Calculated properties

We ran DD-r2SCANH on CsVBr₆ (cesium vanadium bromide) (C2/m) and found that its calculated smallest direct gap is 1.468 eV. We ran PET-OMat-S (machine-learned potential) on KNaAg2C4N4 (P2/m) (at 6 GPa) (remark: without LO-TO splitting) and found that its top optical phonon is 2191 cm⁻¹. When LiVO₂ (lithium vanadium oxide) (P6₃/mmc) is calculated with PET-OMAD-S (machine-learned potential), the volume is 8.0 Å³ per atom. We ran LDA+SOC on Lu₂CuO₄ (lutetium copper oxide) (Cmce) (at the lattice parameters of La₂CuO₄) and found that its density of states within about 0.4 eV of the Fermi level is 0.199 states/eV per atom. We ran DFT-r2SCAN on SrMg2S3 (P-3m1) and found that its mean electron mass is 0.48 electron masses. When NaAlSe₂ (sodium aluminum selenide) (R3̄m) is calculated with BEEF-vdW, the elastic constant C13 is 20.50 GPa, the elastic constant C33 is 80.49 GPa, the elastic constant C44 is 26.06 GPa, the Poisson's ratio (Hill average) is 0.231, the longitudinal speed of sound in a polycrystal is 4.748 km/s and the transverse speed of sound in a polycrystal is 2.810 km/s. We ran PBEsol+U on hexagonal yttrium disilicide and found that its density of states within about 0.2 eV of the Fermi level is 0.619 states/eV per atom and its mean Fermi velocity is 6.531 10⁵ m/s. When Ni10SnGe (C2/m) is calculated with PBEsol+SOC, the density of states within about 0.4 eV of the Fermi level is 1.324 states/eV per atom, the largest spin moment on one atom is 0.193 μB and the largest orbital moment on one atom, in size is 0.017 μB. When RbAg₂H₂F (I4/mmm) is calculated with DFT (LDA), the mean electron mass is 0.50 electron masses. When CdAlSbSe (R3m) (-2% (0001) biaxial strain) is calculated with DFT-r2SCAN, the energy relative to the unstrained cell is 7.744 meV/atom and the mean in-plane stress, positive in tension is -2.191 GPa. We ran DFT-r2SCAN on LiAg5In2Al4Se12 (I-4) and found that its energy of formation is -0.76 eV per atom. When Ga₂Al₃BN₂As₄ (Cm) is calculated with DFT-PBEsol, the calculated band gap is 0.00 eV. When ordered Si₀.₅Ge₀.₅ (P3̄m1) (+0.75% (0001) biaxial strain) is calculated with DFT-r2SCAN, the calculated smallest direct gap is 0.305 eV. We ran sX-LDA on CuGeF₆ (P1̄) (-0.5% (001) biaxial strain) and found that its calculated band gap is 7.63 eV. We ran DFT (LDA) on Ba₂SrO₃ (barium strontium oxide) (P3̄m1) and found that its volume is 18.9 Å³ per atom. We ran DFT-HSE06 on RuPdNi₂Si₈ (ruthenium palladium nickel silicide) (P4/mmm) (remark: doubtful) and found that its density of states within about 0.4 eV of the Fermi level is 0.186 states/eV per atom.